Calculated properties

r²SCAN gives CoPd2Sn3Te3 (Pca21) a magnetic moment of 0.00 μB per atom.
r²SCAN+rVV10 gives CaZn4Se5 (P213) a density of 5.05 g/cm³ and a cohesive energy of 3.29 eV/atom.
r²SCAN+rVV10 predicts that HfGe2F8 (C2/m) has a formation energy of -3.01 eV per atom.
r²SCAN predicts that InAlSe2 (C2/c) has a density of 4.31 g/cm³, an energy above competing phases of 60 meV/atom and a cohesive energy of 3.55 eV/atom.
r²SCAN gives the (01-11) surface of Zr2O2Te (P-3m1) a surface energy of 0.35 J/m².
r²SCAN+rVV10 gives InGaS3 (R3m) a barrier to sliding of 2.01 meV/Å².
HSE06 predicts that MgAlAsTe (Pca21) has a calculated band gap of 2.82 eV.
r²SCAN+rVV10 gives RbIr4GaAl2Ge (P4/nmm) a volume of 17.4 Å³ per atom.